Simulation summary

| Crystal | Space group | Case | Functional | Remark | Result |
|---|---|---|---|---|---|
| monolayer GaSe on a polar monolayer of α-In2Se3-type Ga2Se3 | - | 1×1 on 1×1 cells, the polar layer strained to fit, the polar layer's dipole away from GaSe, which lies on its sixfold side | rev-vdW-DF2 | not checked against measurements | valence band offset (GaSe's edge minus the polar layer's) 0.211 eV; valence band edge of GaSe relative to the vacuum below the polar layer -4.818 eV; conduction band offset (GaSe's edge minus the polar layer's) 1.231 eV; conduction band edge of GaSe relative to the vacuum below the polar layer -2.781 eV |
| copper | Fm$\bar{3}$m, #225 | pair of substitutional Mo and S atoms on the Cu sublattice, 108-site supercell | PBEsol on rescaled r2SCAN geometries | the same calculation in r2SCAN missed its lab check on indium's pairs in Cu and Ag; the interaction reaches far, so further shells and periodic images may matter | binding energy (of the most stable configuration found, positive if they attract) 0.340 eV |